First-principles data

TaNi [P4/mmm], neutral Ta-on-Ni antisite, 32-atom cell, Ni-rich | DFT-HSE06 (remark: doubtful: it includes the strain energy of another functional's geometry) | defect formation enthalpy ΔHf 1.5 eV
monoclinic Hf₃Ta₂S₂Se₈ [Cm, #8], neutral Ta vacancy (next to 1 S and 5 Se), 30-site supercell, all Δμ = 0 relative to the elemental phases | rVV10 (remark: doubtful: it relaxed to a cell whose proportions differ from the given one's by over 8%) | defect formation enthalpy ΔHf 2.8 eV
A15 V3Ge [Pm-3n], neutral Ge vacancy, 32-atom cell, V-rich | DFT-HSE06 (remark: doubtful: it includes the strain energy of another functional's geometry) | defect formation enthalpy ΔHf 3.7 eV
rhombohedral In₄Ga₃P₂As₅ [R3m, #160], neutral As-on-P antisite defect (site 1 of 2), 42-site supercell, all Δμ = 0 relative to the elemental phases | DFT (LDA) (remark: doubtful: it includes the strain energy of another functional's geometry) | defect formation enthalpy ΔHf -0.1 eV
HfTaB4 [P6/mmm], neutral Ta vacancy, 54-atom cell, from the pure elements | GAM (remark: doubtful: it includes the strain energy of another functional's geometry) | defect formation enthalpy ΔHf 4.0 eV
orthorhombic GaBAsSb [Pmm2, #25], neutral Ga-on-Sb antisite defect, 32-site supercell, all Δμ = 0 relative to the elemental phases | r2SCAN+SOC | defect formation enthalpy ΔHf -0.2 eV
orthorhombic Y₂Ir₄RhB₄ [Fmmm, #69], neutral Ir vacancy (site 2 of 2), 33-site supercell, all Δμ = 0 relative to the elemental phases | r2SCAN+SOC (remark: doubtful: it includes the strain energy of another functional's geometry) | defect formation enthalpy ΔHf 2.8 eV
tetragonal CuTi₄InSe₈ [I4̄m2, #119], neutral Se vacancy (next to 1 In and 3 Ti), 28-site supercell, all Δμ = 0 relative to the elemental phases | DFT-r2SCAN | defect formation enthalpy ΔHf 2.0 eV
InAu2Sb [P-6m2], neutral In-on-Sb antisite, 32-atom cell, from the pure elements | DFT-HSE06 (remark: doubtful: it includes the strain energy of another functional's geometry) | defect formation enthalpy ΔHf -0.5 eV
tetragonal Mg₅RhCu₄ [P4/mmm, #123], neutral Mg vacancy (site 3 of 3), 40-site supercell, all Δμ = 0 relative to the elemental phases | DFT-PBEsol | defect formation enthalpy ΔHf 2.5 eV
monoclinic Cd₃Hg₂Te₅ [Cm, #8], neutral Cd-on-Hg antisite defect, 30-site supercell, all Δμ = 0 relative to the elemental phases | DFT (LDA) (remark: doubtful: it includes the strain energy of another functional's geometry) | defect formation enthalpy ΔHf -0.4 eV
trigonal Sr₃Mg₂Au₄Ga₂ [P3̄m1, #164], neutral Sr vacancy (12-fold site), 33-site supercell, all Δμ = 0 relative to the elemental phases | mBEEF (remark: doubtful: it includes the strain energy of another functional's geometry) | defect formation enthalpy ΔHf 3.1 eV
KBe4As3 [P4/mmm], neutral Be vacancy, 32-atom cell, from the pure elements | DFT-PBEsol (remark: doubtful) | defect formation enthalpy ΔHf 0.8 eV
tetragonal CsO₄Br [I4₁/amd, #141], neutral O vacancy, 24-site supercell, all Δμ = 0 relative to the elemental phases | DFT-PBEsol | defect formation enthalpy ΔHf -0.5 eV
hexagonal Hf₅NbN₆ [P6̄m2, #187], neutral H interstitial, 48-site supercell, all Δμ = 0 relative to the elemental phases | DFT-r2SCAN | defect formation enthalpy ΔHf 0.3 eV
trigonal Ge₃Si₂C [P3m1, #156], neutral C-on-Ge antisite defect (next to 3 Ge and 1 Si), 24-site supercell, all Δμ = 0 relative to the elemental phases | DFT-r2SCAN | defect formation enthalpy ΔHf 0.7 eV
orthorhombic Ba₂Ga₃Al [Fmmm, #69], neutral Ba interstitial, 24-site supercell, all Δμ = 0 relative to the elemental phases | DFT-r2SCAN | defect formation enthalpy ΔHf 1.9 eV
rhombohedral MgSc₂Pd₄Sn [R3̄m, #166], neutral Sn vacancy, 32-site supercell, all Δμ = 0 relative to the elemental phases | r2SCAN+SOC (remark: doubtful: it includes the strain energy of another functional's geometry) | defect formation enthalpy ΔHf 2.8 eV
triclinic MgCu₃Zn₉ [P1̄, #2], neutral Mg-on-Zn antisite defect (14-fold site), 26-site supercell, all Δμ = 0 relative to the elemental phases | DFT-PBEsol | defect formation enthalpy ΔHf -0.1 eV
MgHf4In5 [P4/mmm], neutral In-on-Mg antisite, 40-atom cell, from the pure elements | DFT-r2SCAN | defect formation enthalpy ΔHf 0.7 eV
orthorhombic Mg₂HgZn₂Te₅ [Imm2, #44], neutral Hg interstitial, 30-site supercell, all Δμ = 0 relative to the elemental phases | PET-OMAD-S (machine-learned potential) | defect formation enthalpy ΔHf 1.3 eV
hexagonal Ti₆CuAl [P6̄m2, #187], neutral Al-on-Ti antisite defect (site 1 of 2), 24-site supercell, all Δμ = 0 relative to the elemental phases | DFT (LDA) (remark: doubtful: it includes the strain energy of another functional's geometry) | defect formation enthalpy ΔHf -0.4 eV
tetragonal Yb₂SnGe₂ [P4/mbm, #127], neutral Sn vacancy, 30-site supercell, all Δμ = 0 relative to the elemental phases | PET-OMat-S (machine-learned potential) | defect formation enthalpy ΔHf 0.7 eV
IrNiCu2Al4 [Cmm2], neutral Ni vacancy, 32-atom cell, from the pure elements | MS-PBEl (remark: doubtful: it includes the strain energy of another functional's geometry) | defect formation enthalpy ΔHf 2.0 eV